formula  case  theory  remark  result
perovskite SrTiO3 with 4 Hf for Ti in 8 formula units  one quasi-random cell, stress-free, space group Cc, pseudocubic axes a ≤ b ≤ c, single domain at 0 K and fixed strain  r2SCAN+rVV10 with PBEsol's Born charges and ε∞  this method missed its lab check; a very soft mode makes the permittivity uncertain along one axis; the cell is polar, so this may be a frozen ferroelectric's response; omits the quantum motion that keeps real SrTiO3 non-polar  directionally averaged static relative permittivity εr 60.1; static dielectric tensor component εaa 77.8; total (electronic + ionic) dielectric constant along b 51.3; static k value in the c direction 51.3
Gd-doped tetragonal (P42/nmc) Hf0.25Zr0.75O2 with Gd on 12.5% of cation sites and compensating vacancies on 3.12% of O sites  zero stress, one Zr21Hf7Gd4O62 special quasirandom structure (SQS)  DFT-LDA  the same calculation in r2SCAN+rVV10 missed its lab check; the atoms moved further after the cell was relaxed, which leaves some stress  direction-averaged clamped-strain static permittivity 35.4; minimum principal value of the static relative permittivity tensor at fixed strain 28.3; ε2^S (static, ε1^S ≤ ε2^S ≤ ε3^S, principal values) 35.6; highest principal static relative permittivity at constant strain 42.3